Compound; Symmetry; Case; Functional; Remark; Result
alpha-Al₂O₃; #167; Oᵢ–C_Al pair, charge +1, C1 symmetry, local vibrational mode: the 4th highest of 4; r²SCAN; its lab check passed, but had no case like this; "harmonic wavenumber 937 cm-1; harmonic wavenumber (¹³C in place of ¹²C at the defect's C) 934 cm-1; harmonic wavenumber (¹⁸O in place of ¹⁶O at the defect's O) 925 cm-1"
a-SiO₂ terminated by OH at an areal density of 4.1 nm⁻²; -; band of the Si-H stretch of SiH bonded to Cl and two O (one mode per cell) at the reacting site after the step O-SiHCl2* + H2O → O-SiHCl(OH)* + HCl (earlier: SiHCl3 binds at O-H and loses Cl as HCl), 1.5 nm² cell; rev-vdW-DF2; "such values missed their lab check in r2SCAN+rVV10; one small patch, and a learned potential made the glass; the product may have lower forms"; harmonic wavenumber 2250 cm-1
Si-I; -; Oᵢ–S_Si pair, charge +2, Cs symmetry, local vibrational mode: the highest of 2, an asymmetric Si-O-Si stretch; r²SCAN; -; "harmonic wavenumber 1110 cm-1; harmonic wavenumber (64-site cell, one k-point) 1124 cm-1; harmonic wavenumber (¹⁸O in place of ¹⁶O at the defect's O) 1060 cm-1; harmonic wavenumber (³⁰Si in place of ²⁸Si at a Si 1.60 Å from the defect's O) 1104 cm-1"
β-Si₃N₄(0001) with surface densities of 6.0 nm⁻² for NH₂ and 6.0 nm⁻² for NH; -; "band of the bend of NH bonded to two Si (the higher in wavenumber of 2 such; 3 modes per cell) at the reacting site after the step N-H* + SiH2I2 → N-SiH2I* + HI, 1.5 nm² cell"; PBEsol; "such values missed their lab check in r2SCAN+rVV10; the product may have lower forms"; harmonic wavenumber (intensity-weighted mean) 1170 cm-1
hafnium oxide HfO₂; #29; Hᵢ, charge -1, C1 symmetry, local vibrational mode: the highest of 3; PBEsol at r2SCAN's lattice; -; harmonic wavenumber (96-site cell, one k-point) 1529 cm-1
4H-SiC; P63mc; C on Si's site next to Ti on Si's site, 4H polytype, charge 0, C1 symmetry, local vibrational mode: the 3rd highest of 5 found about its light atoms, in a phonon gap; r²SCAN; "its lab check passed, but had no case like this; the defect has a further local mode, which wasn't calculated"; "harmonic wavenumber 692 cm-1; harmonic wavenumber (¹³C in place of ¹²C at the defect's C) 688 cm-1; harmonic wavenumber (¹³C in place of ¹²C at a C 1.69 Å from the defect's C) 686 cm-1"